CH2F2 adsorbed on the clean Si-Co-Si-terminated CoSi2(111) surface, coverage 0.91 per nm², intact by r²SCAN+rVV10 => net Bader charge of the adsorbate -0.04 e, work function shift upon adsorption -0.29 eV
substitutional defect Cl_Se in an unsupported 1T-HfSe2 sheet one monolayer thick by hybrid DFT (HSE06) (remark: a carrier spreads over the cell; such sites, shapes and spins missed their lab check) => overall spin moment when the charge is 0 1 μB, d_NN(Cl–Hf), q = 0 2.73 Å, Cl Bader charge, charge state 0 -0.75 e
breaking of the Si-O bond in a cluster model of SiO2, Si(OH)3-OSiH3, on reaction with HF2⁻ in the aqueous phase, 4 further explicit waters, etchant at 1 mol/L, associative path by B3LYP-D4/C-PCM (remark: this method missed its lab check) => G(top) − G(bottom) at 25 °C for the two points that set the ωB97M-V barrier 54.9 kJ mol⁻¹
clean (111) surface of rhodium, C atom (bonded to F, and to 3 Rh of the surface) of intact adsorbed CF, coverage 1.01 per nm² by PBEsol ΔSCF on r²SCAN+rVV10 geometries (remark: not checked against measurements) => C 1s CLS relative to C coordinated to 4 H in an isolated CH4 molecule, with the pre-adsorption surface work function added 0.08 eV
Al2O3 (amorphous, 7.2 surface OH per nm²), C atom (bonded to 3 H and Si; C-Si 1.84 Å) of intact adsorbed SiMe2(NMe2)2, coverage 0.90 per nm² by HSE06 ΔSCF on r²SCAN+rVV10 geometries (remark: not checked against measurements; one small patch, and a learned potential made the glass; the surface is metastable, as it has a lower form) => C 1s photoemission peak shift on the binding-energy scale, taking C coordinated to 3 H and one Si in vapor-phase SiMe2(NMe2)2 as zero 0.11 eV
gas-phase oxidative addition of CH3OH to MoCl4 to form MoH(CH3O)Cl4 by r²SCAN-D4//ωB97X-D3(BJ) (remark: the same calculation in ωB97M-V missed its lab check on transition metals' reaction enthalpies) => ΔH of reaction at 298 K 57.9 kJ mol⁻¹
the gas-phase dissociative electron attachment e⁻ + Ta(O)Me → TaO + CH3⁻ by CCSD(T)//ωB97X-D3(BJ) (remark: not checked against measurements) => thermochemical onset at 0 K 2.43 eV
removal of one fluorine atom from an isolated AlF3(C2H4) molecule to leave AlF2(C2H4) by B2GP-PLYP-D3(BJ)//ωB97X-D3(BJ) (remark: not checked against measurements) => BDE at 0 K 6.24 eV
gaseous MoO2⁻, quartet, anion of: molybdenum dioxide by PBE0-D3(BJ)//ωB97X-D3(BJ) (remark: the doublet is spin-contaminated, so the true gap may differ much) => electronic energy of the S = 1/2 state relative to the S = 3/2 state 0.43 eV
monoclinic P21/c ZrO2 doped with 18.8% Ti on the cation sites, stress-free, one quasi-random Zr26Ti6O64 cell by DFT-PBEsol (remark: not checked against measurements) => smallest pseudocubic lattice constant 5.072 Å, intermediate pseudocubic lattice parameter 5.149 Å, longest edge of the pseudocubic cell 5.271 Å
Pd2Al3 [P-3m1], Pd on Al's site, the 1a Al site by RPBE + dilute-defect thermodynamics (remark: not checked against measurements) => effective energy of formation of the defect at low temperature, stoichiometric crystal 2.53 eV
hydroxylated wurtzite ZnO(0001), with 5.6 bridging OH per nm², Cl atom (bonded to Zn of the surface) of reacted AlMe2Cl (split into C2H6Al (on O) and Cl (on Zn)), coverage 0.92 per nm² by r²SCAN on r²SCAN+rVV10 geometries (remark: the slab has an unscreened polarization field; other products may be lower) => Bader effective charge of chlorine in the ground state -0.69 e, q_Bader(Cl) with the core hole (hole charge included) 0.01 e, Bader electron gain ΔN of the adsorbate in response to core ionization (overestimates the transferred charge) 0.26
one Ag atom on free-standing monolayer h-BN with a 21.8° tilt boundary of pentagons and heptagons, with B-B bonds by r²SCAN+rVV10 (remark: this method missed its lab check) => E_bind at the most favourable binding site, free-atom reference, positive when bound 0.71 eV, transition-state energy relative to the isolated atom, for passage through the sheet 4.74 eV, energy relative to bulk Ag at its deepest site 2.45 eV, formation energy of the pass-through transition state, referenced to bulk Ag 7.90 eV, energy of the most strongly bound site measured from the adatom state on the pristine sheet -0.42 eV, ΔE_TS for passing through the sheet (ref. adatom on pristine sheet) 5.03 eV
bare Cu(111), one impact of a neutral 50 eV Ar atom, incident along the normal, on a line that passes 0.71 Å from Cu at the top and 1.90 Å from Cu at the top, slab at 0 K, at the moment of the greatest force on the projectile by r²SCAN molecular dynamics (remark: one trajectory, not a mean) => net force on the projectile 94.6 eV/Å, separation between the projectile and its nearest Cu neighbour 1.31 Å, depth z of the projectile (z = 0 at the topmost host atom, z > 0 below) -0.97 Å, instantaneous projectile kinetic energy 21.50 eV
SiHN(CH3)2* → N(CH3)2* + SiH* over the Si-terminated (011) facet of PtSi (b < a < c) by optB88-vdW//rev-vdW-DF2 (remark: the same calculation in rev-vdW-DF2 missed its lab check) => activation energy from the adsorbed reactant 0.52 eV
SiO2 glass with six Si atoms per OH group (represented by Si36O75H6), one HF molecule, at one cell's bottleneck, in a ring of 11 Si and 11 O atoms, centred 1.67 Å from the nearest atom of the undisturbed glass, closest contact H to O 1.47 Å by r²SCAN+rVV10 (remark: the glass is a bond-switching model) => site-to-site jump distance across the barrier 2.0 Å, maximum net displacement of a glass atom in the jump over the barrier 1.7 Å, single-hop migration barrier from the shallower site (coarser settings) 0.05 eV, single-hop migration barrier from the deeper site (coarser settings) 0.65 eV
the gas-phase reaction TaCl4(OiPr) → TaCl3(OiPr) + Cl by ωB97M-V//PBE0-D3(BJ) => DH_298 (bond dissociation enthalpy) 372.3 kJ mol⁻¹, ΔG_rxn at 298 K and 1 bar 328 kJ mol⁻¹, ΔG_rxn at 500 K and 1 bar 297 kJ mol⁻¹, ΔG_rxn at 700 K and 1 bar 266 kJ mol⁻¹
TiCl4 adsorbed on hydroxylated bixbyite Y2O3(111), with 3.1 bridging OH per nm², coverage 0.52 per nm², intact by RPA+rSE@PBEsol//r²SCAN+rVV10 (remark: not checked against measurements; at best metastable, as a reacted form is lower in r2SCAN+rVV10) => adsorption energy, negative when adsorption is favourable -3.20 eV
(Ca, Si)-codoped w-AlN with Ca on 16.7% and Si on 16.7% of cation sites, stress-free, one quasi-random Al32Ca8Si8N48 cell, lowest unconstrained path found for polarization reversal in 48 formula units by r²SCAN+rVV10 (remark: not checked against measurements) => energy barrier to polarisation reversal, ΔE_b 65.2 meV per formula unit
(2×1) Si(100) with Cl on every dimer atom, one each, etch step (*Si)SiCl3 → *SiCl + SiCl2(g) (SiCl2 leaving; once the site has reacted with 2 Cl2; Ge in place of one of the site's Si neighbours), 1.18 nm² cell by r²SCAN+rVV10 (remark: this method missed its lab check on desorption; includes the strain of a crowded layer) => ΔE_rxn (to separated products) 0.93 eV, desorption energy (E_des) of the gas-phase product 0.24 eV
monoclinic As2Se3 [P2_1/c, no. 14], Mo_As, on the 4e site with 3 Se neighbours at a mean 2.43 Å by DD-RSH-CAM (remark: a lower state may be missing; less sure for a partly filled d or f shell) => (+/0) CTL above the VBM 0.45 eV, donor ionization energy (+/0) 1.74 eV, acceptor ionization energy (0/-) 1.86 eV, (0/-) CTL below the CBM 0.32 eV
NH3* + Cl* → NH2* + HCl* on Mo(111) by RPBE//rev-vdW-DF2 (remark: freeing the products takes more than this barrier; a reactant or product has no intact minimum) => E_TS − E_IS, with the reactants adsorbed separately as the initial state 1.79 eV
a Si dangling bond (backed by two O and one Ge) near the interface of SiO2 on Ge(001), 1.1 Å into the amorphous SiO2 from interface 2 by hybrid DFT (HSE06) (remark: one site in one model; shallow levels aren't counted) => charge state stable for all Fermi levels in the Ge band gap 1 e
amorphous In-Ga oxide (In:Ga = 3:1), In atom (bonded to 5 O at 2.15 to 2.30 Å), defect-free, quenched sample 3 by r²SCAN with semicore states (remark: such values missed their lab check, which had only other elements; a learned potential made the glass) => C_Q (e²qQ/h) of ¹¹⁵In 270 MHz
the gas-phase dissociative ionization e⁻ + Si(NMe2)(OMe)3 → Si(NMe2)(OMe)2 + OCH3⁺ (rearranged) + 2 e⁻ by ωB97M-V//ωB97X-D3(BJ) (remark: not checked against measurements) => thermochemical onset at 0 K 12.46 eV
first intermediate in the aqueous cleavage of the Si-Si bond of Si(OSiH3)3-SiH3 (a cluster model of silicon under its native oxide) by F⁻, 3 further explicit waters, etchant at 1 mol/L, associative path; at this point: adduct by B3LYP-D4/C-PCM => silicon–silicon separation along the bond to the leaving group 2.350 Å, new Si–F bond length 1.768 Å, angle between the newly bound group and the leaving group at the reaction center 85 deg
BaAu2 [P6/mmm], r2SCAN structure by PBEsol + Boltzmann transport with a constant mean free path (remark: the same calculation in r2SCAN missed its lab check) => Hall carrier concentration n_H at 295 K (from the magnitude of the mean R_H) 0.856 ×10²² cm⁻³, μ_Hall/ℓ (T = 295 K, MFP ℓ in nm) 3.10 cm2/V·s
the gas-phase reaction Si(NHiPr)(NMe2)3 → SiH(NMe2)3 + HN=CMe2 by transition-state theory on ωB97M-V//PBE0-D3(BJ) (remark: not checked against measurements) => log10 k_uni (s⁻¹) in the high-pressure limit at 200 °C -21.4, log10 k_uni (s⁻¹) in the high-pressure limit at 300 °C -15.4, log10 k_uni (s⁻¹) in the high-pressure limit at 400 °C -11.2
free pair of neutral oxygen and lead atoms, lowest electronic state found, classical scattering by the repulsive part of the potential, by centre-of-mass energy by scalar-relativistic r²SCAN (remark: not checked against measurements) => diffusion cross section at 100 eV 3.35 Å², diffusion cross section at 300 eV 2.02 Å², diffusion cross section at 1000 eV 1.03 Å², diffusion cross section at 3000 eV 0.496 Å²
[TeF5]⁻ anion in water, distorted square pyramidal, singlet by ωB97M-V/SMD//B3LYP-D4 with no outer waters => IAO partial charge of Te 2.32 e, mean partial charge per fluorine ligand in the intrinsic atomic orbital basis -0.66 e
gas-phase reaction SiI(CH3)3 → Si(CH3)3 + I by r²SCAN+rVV10//PBE0-D3(BJ) (remark: not checked against measurements) => molar reaction enthalpy at 298 K 329.2 kJ mol⁻¹
SiMe3(NEt2) adsorbed on β-Si3N4(0001) with 6.0 F and 6.0 NH per nm², coverage 0.67 per nm², intact by r²SCAN+rVV10 (remark: not checked against measurements) => adsorption energy, negative when adsorption is favourable -0.59 eV